First-principles data

compound	space group	functional	states at the Fermi level [per eV per atom]
tetragonal TmRu2Ge2	#139	r2SCAN	0.43
La4Cu2In5	P2/m	r2SCAN	0.82
tetragonal Mn3Co4Ga	#139	r2SCAN	0.62
Sr8GaRh3O16	I-42m	r2SCAN	0.38
ScTiB3	Cmcm	r2SCAN	0.35
BiPtSe	P213	r2SCAN	0.47
VNi4Zn	C2/m	r2SCAN	0.80
monoclinic Sc3Mg2Ga4	#12	r2SCAN	0.50
rhombohedral Sc2BiS	#160	r2SCAN	0.74
monoclinic Ca6AgIn5	#10	r2SCAN	0.52
hexagonal GdSi2	#191	r2SCAN	0.34
orthorhombic WCo3	#59	r2SCAN	0.68
orthorhombic Co3Ga	#71	r2SCAN	0.60
monoclinic Rh6GeB3	#11	r2SCAN	0.61
orthorhombic Y4Rh3Ga	#25	r2SCAN	0.66
TlCr2OsO8	Cmmm	r2SCAN+U	0.31
tetragonal TiNb2Zn	#123	r2SCAN	0.84
ScTi2N	Cmmm	r2SCAN	0.88
orthorhombic NiRh6Al5	#65	r2SCAN	0.23
tetragonal Ni2ZnGa	#123	r2SCAN	0.65
hexagonal Mg2PtSi	#194	r2SCAN	0.20
cubic TaNiPtZn	#216	r2SCAN	0.74
orthorhombic Zr4PdC2	#63	r2SCAN	0.50
tetragonal La2MgCu4Al3	#115	r2SCAN	0.67
FePtO4	Cmmm	r2SCAN+U	0.41
hexagonal Mo2FeCo3	#194	r2SCAN	1.03
monoclinic NiRhB	#12	r2SCAN	0.58
Y2Ni3Ga6	P-62m	r2SCAN	0.50
TiCoNiPt	Pmmm	r2SCAN	0.29
Fe3W(PO4)6	R3	r2SCAN+U	0.18
rhombohedral Cs2CaPd3F12	#166	r2SCAN	0.055
monoclinic La3Zn2Ge4	#12	r2SCAN	0.37